Simulation summary

[r2SCAN+DMFT at 600 K, paramagnetic] Cu3Ni4ZrO12 (Im-3): largest instantaneous local moment along one axis by DMFT = 1.27 μB, paramagnet's largest lasting local moment along one axis by DMFT = 0.51 μB, paramagnet's gap by DMFT = 0.0 eV
[r²SCAN] CaNi2GeAs (I4mm): density = 6.22 g/cm³, energy above competing phases = 14 meV/atom, cohesive energy = 4.29 eV/atom, states at Fermi level = 0.60 per eV per atom